Simulation summary

bare β-Si3N4(0001), C atom (in C8H12Pt; bonded to 2 H and C, and to Si of the surface) of reacted Pt(MeCp)Me3 (split into C9H15Pt (on N and Si) and H (on N)), coverage 0.67 per nm² / r2SCAN ΔSCF on r2SCAN+rVV10 geometries (remark: its lab check passed, but had no case like this; the surface is metastable, as it has a lower form; other products may be lower) / C 1s BE (vs. E_vac of the adsorbate-free surface, one-point calibration to experiment): 290.29 eV